Simulation summary

| compound | space group | case | theory | remark | result |
|---|---|---|---|---|---|
| near-interface Ge dangling-bond defect (three Ge–Ge back bonds) in the nitrided GeO2/Ge(001) stack | - | 0.9 Å into the Ge from interface 2, total charge 0, reaction: Ge• + H2 → Ge-H + H | r2SCAN meta-GGA | one path at one site in one model; the released atom ends up bonded, not free; only H's modes are counted; not checked against measurements | zero-point vibrational energy (ZPVE) correction to the forward barrier height, with H -0.152 eV; ΔZPE of the forward barrier for D -0.108 eV; ΔE_ZPE,rev (H) -0.186 eV; ΔZPE of the reverse barrier with deuterium -0.132 eV; ZPE(final state) − ZPE(initial state), H isotope 0.034 eV; ΔE_ZPE (reaction, D) 0.024 eV |
| clean (0001)-oriented α-Al2O3 surface | - | C atom (in CH3; bonded to 3 H, and to Al of the surface) of reacted SiMe3F (split into C2H6FSi (on Al and O) and CH3 (on Al)), adsorbate coverage of 0.73 per nm² | r²SCAN+rVV10 | other products may be lower | distance from C to its nearest bonded H neighbour 1.09 Å; longest C-H bond distance 1.10 Å; adsorbate–surface C–Al bond length 1.97 Å; vertical offset Δz from the highest non-H atom of the pre-adsorption surface 2.6 Å |
| gas-phase dissociative electron attachment e⁻ + SiMeBr2 → SiMeBr + Br⁻ | - | - | r²SCAN-D4//ωB97X-D3(BJ) | not checked against measurements | thermochemical reaction threshold ΔE(0 K) -0.33 eV |
| α-cristobalite SiO2(101) with 4.9 single Si-OH groups per nm² | - | reaction O-SiCl3* + H → O-SiCl2* + HCl (ligand's removal by a hydrogen atom; following O-H* + SiCl4 → O-SiCl3* + HCl; the grafted Si is bonded to one O of the surface), surface cell area 1.63 nm² | transition-state theory on rev-vdW-DF2//r²SCAN+rVV10 | not checked against measurements | log10(rate/s⁻¹) per free site from the gas at 1 Torr, 100 °C 0.9; log10(rate/s⁻¹) per free site from the gas at 1 Torr, 200 °C 1.9; log10(rate/s⁻¹) per free site from the gas at 1 Torr, 300 °C 2.5; log10(rate/s⁻¹) per free site from the gas at 1 Torr, 400 °C 3.0 |
| F-terminated Si(111) with one F per top-layer Si atom | - | etch step (*Si)3Si• + IF5(g) → (*Si)3SiF + IF4(g) (the dangling bond taking F from IF5), surface unit cell of 1.15 nm² | transition-state theory on HSE06-D3(BJ)//r²SCAN+rVV10 with a ωB97M-V cluster correction | r2SCAN+rVV10 missed its lab check on barriers; semilocal DFT tends to lower or remove radicals' barriers | log10(rate/s⁻¹) per free site, from the gas at 1 Torr and 25 °C 0.5; log10(rate/s⁻¹) per free site, from the gas at 1 Torr and 250 °C 1.2; log10(rate/s⁻¹) per free site, from the gas at 1 Torr and 600 °C 1.7; log10 of the first-order rate constant in s⁻¹ for reaction of the adsorbed reactant at 25 °C 6.5; log10 of the first-order rate constant in s⁻¹ for reaction of the adsorbed reactant at 250 °C 9.2; log10 of the first-order rate constant in s⁻¹ for reaction of the adsorbed reactant at 600 °C 10.7 |
| aqueous acid etch step on an oxidized Sn nitride surface (cluster Sn(OH)3-NHSn(OH)3, Sn-N bond hydrolyzed with H3O⁺) | - | 3 extra explicit H2O, [etchant] = 1 M, hydrolysis pathway | ωB97M-V/SMD//B3LYP-D4 | this method missed its lab check; no saddle was found, so a constrained structure stands in for it; includes the metal's uptake of water; the metal may hold too few waters; forms with a further bridge, which can be much lower, were left out | ΔE‡ for Sn–N cleavage relative to separated reactants -132.3 kJ mol⁻¹ |
| beta-Ga2O3 | - | F–vacancy complex (F_O–v_Ga), charge +1, spin 3/2, on the Ga site with 4 O at a mean 1.84 Å and the O site with 3 Ga at a mean 1.91 Å, about Cs symmetry, nucleus: Ga with 6 O at 1.91 to 2.06 Å, 3.42 Å from the atom with the most spin, mean of 2 alike | DD-PBE0 on HSE06 geometries | the ground state is unsure; the isotropic part lacks core polarization | ⁶⁹Ga isotropic hyperfine coupling -30.5 MHz; anisotropic part (A∥ − a_iso)/2 of the ⁶⁹Ga hyperfine interaction 0.51 MHz |
| *BN(C(CH3)(NCH3))(CH3) dissociation to *Me-amd + *B on Cu(111) | - | Me-amd: N,N'-dimethylacetamidinate | rev-vdW-DF2 | - | TS B···N distance (bond cleavage) 2.53 Å; imaginary frequency of the transition state (magnitude, rigid slab) 86 cm^-1; Q_ads^TS (Bader, net) -0.42 e; ΔZPE‡ (forward) -0.05 eV |
| transition state in the aqueous cleavage of the Ge-Si bond of GeH(GeH3)2-SiH3 (a cluster model of SiGe) by HF | - | 3 further explicit waters, etchant at 1 mol/L, direct path with no adduct; at this point: Ge-F forms, Ge-Si breaks and H transfer | B3LYP-D4/C-PCM | - | Ge–Si distance to the leaving group 2.672 Å; imaginary-mode frequency ν_i (magnitude) 1069 cm^-1; forming Ge–F bond distance 2.915 Å; angle θ between the incipient bond and the bond to the leaving group (LG) 63 degrees |
| wurtzite AlN with Ca on 16.7% of the cation sites and Zr on 16.7% of the cation sites | - | (0001) film at -3% biaxial strain, one quasi-random Al32Ca8Zr8N48 cell, single domain | r²SCAN+rVV10 | - | clamped-ion piezoelectric stress constant e33 -0.69 C/m²; piezoelectric tensor component e33, internal-displacement contribution 1.78 C/m²; clamped-ion elastic stiffness constant c33 407 GPa |
| amorphous Si3N4 with one added Ru atom | - | charge -1 e, most stable site in each amorphous cell, cell-averaged | r2SCAN meta-GGA | this method missed its lab check; a learned potential made the glass; the guest binds to a flaw of the glass in some cells | distance between Ru and the closest atom 2.12 Å |
| intermetallic TiAl3 | I4/mmm | vacancy-mediated Sn diffusion, substitutional on the Al site, paired with V_Al | r2SCAN meta-GGA | - | Q_B(Sn, TS) from Bader charge analysis -1.40 e; magnetic moment of Sn at the transition state 0.0 μB; saddle-point relaxation volume 4.9 Å³; shortest Sn-Al interatomic distance at the saddle point 2.77 Å; shortest Sn-Ti interatomic distance at the saddle point 2.84 Å |
| fragmentation of gas-phase Co(CO)2(NO)⁺ to NO⁺ and neutral Co(CO)2 | - | - | ωB97M-V//ωB97X-D3(BJ) | not checked against measurements; the double hybrid and the other functionals disagree; unsure, as CCSD(T) disagrees; spin-contaminated | dissociation energy at 0 K 3.59 eV |
| HCl-mediated Ga–P bond scission in the GaP model cluster GaCl2(H2O)-PH2 in water | - | route starting with metal binding of the new group, in 1 M pre-associated etchant with 3 extra explicit solvent waters | B3LYP-D4/C-PCM | this method missed its lab check; the metal has fewer neighbors than in many solids, so may react far more easily than its film; the metal may hold too few waters; ωB97M-V's barriers on metals are below measured ones | free energy rise between the two structures that determine the ωB97M-V barrier (25 °C) 24.1 kJ mol⁻¹ |
| amorphous In-Ga-Zn oxide (In:Ga:Zn = 4:2:3) | - | Zn atom (bonded to 4 O; to 5 O without the defect; 2.72 Å from the defect) at an O vacancy (charge +2; the missing O was bonded to 1 In, 1 Ga and 2 Zn; nearest metals Zn at 2.1 Å, In at 2.5 Å, Ga at 2.6 Å, Zn at 2.7 Å and Zn at 3.5 Å) | r2SCAN meta-GGA | such values missed their lab check; a learned potential made the glass; includes a lasting rearrangement of the glass | zinc-67 quadrupolar coupling C_Q 31.6 MHz; EFG asymmetry parameter η 0.25 |
| 2H-WSe2 (P63/mmc) with V on 3.12% of the W sites (5.0×10²⁰ cm⁻³) | - | bulk layered crystal, periodic array of neutral dopants, at the undoped r2SCAN+rVV10 lattice, no spin-orbit coupling | LAK on r²SCAN+rVV10 geometries | the same calculation in HSE06 missed its lab check; the sampled k-points may miss some valleys | free-hole optical mass m_opt 0.889 m₀; intraband plasma frequency 0.884 eV |